Y5Se4S (R-3m), spin-orbit: if heavy; r2SCAN; phonon-limited resistivity at 300 K along the best direction in r2SCAN, with any correction for spin-orbit coupling: 45.28 μΩ cm; ratio of the highest to the lowest resistivity by direction in r2SCAN, with any correction for spin-orbit coupling: 1.20; phonon-limited resistivity at 77 K by Ziman's formula in r2SCAN, with any correction for spin-orbit coupling: 9.66 μΩ cm; rise of the phonon-limited resistivity with temperature at 300 K: 0.347 % per K; Drude lifetime of the electrons at 300 K in r2SCAN, with any correction for spin-orbit coupling: 4.0 fs; plasma energy in r2SCAN, with any correction for spin-orbit coupling: 5.08 eV